PBEsol+DMFT predicts that AlCo<sub>4</sub>Ti<sub>3</sub> (P4/mmm, No. 123) has a largest lasting moment of a d shell in the paramagnet of 0.399 μB and a largest instantaneous moment of a d shell of 1.608 μB.
DFT-HSE06 gives a neutral Y-on-Zr antisite in YZrMo4 (F-43m) (24-atom cell) a density of states within about 0.4 eV of the Fermi level of 0.785 states/eV per atom.
MACE-MPA-0 (machine-learned potential) gives As<sub>Te</sub> (3-fold site) in AuScBaTe<sub>3</sub> (Cmcm, No. 63) (1 out of 18) a substitution energy of 0.8 eV.
DFT (LDA) gives the (100) surface of Mg2Sn2GeO8 (C2/m) (10.0 Å film) an electron affinity of 4.0 eV.